crystal & space group & functional & result \\
\hline
Sr$_{3}$HfVO$_{7}$ & I4mm & CHGNet 0.3.0 (machine-learned potential) & bulk modulus 126 GPa \\
HfWN$_{2}$ & P-6m2 & SevenNet-0 (machine-learned potential) & lowest optical phonon at the zone centre (negative if imaginary) 56.19 cm⁻¹ \\